r²SCAN+D4 predicts that europium hexaboride [Pm-3m] has an elastic constant C33 of 463 GPa, an elastic constant C44 of 74.0 GPa and an elastic constant C66 of 74.0 GPa. Experimentally, EuB6 (Pm-3m) has a C44 of 60 GPa (single crystal, 200 K, ultrasonic).